Computed values

Crystal  Space group  Theory  Remark  Magnetic moment [μB/atom]
Ba2RhH2  I4/mmm  r2SCAN+rVV10  the magnetic order is undecided  0.15
CsLa₈Zn₄Si₃AsO₉  P2₁/m  r2SCAN  -  0.00
WPF₅  P-1  r2SCAN  -  0.00
YBiTeO₆  P2₁2₁2₁  HSE06  -  0.00
BaTeO₄  Pbcn  r2SCAN  -  0.00
Sr₃LaZr₄AsO₁₁  P2₁  r2SCAN  -  0.00
RbGaO2  Pbca  r2SCAN  -  0.00
Hf4Pb2C3  P-3m1  r2SCAN  -  0.00
wolframite-type MgMoO₄  -  r2SCAN+rVV10  -  0.00
TlLa₄AlTiTa₄O₂₀  P-1  r2SCAN  -  0.00
InZr₄N₃  P6₃/mmc  r2SCAN  -  0.00
Hf2ZrGe3Sb2Te  P4/nmm  r2SCAN+rVV10  -  0.00